Calculated properties

1. BaSrZnSeO₆ [No. 216]: r2SCAN meta-GGA (remark: doubtful) harmonic average of the effective mass of holes over crystal directions 1.234 m0
2. Mg₃S₂Te [No. 8]: HSEsol calculated energy band gap 2.89 eV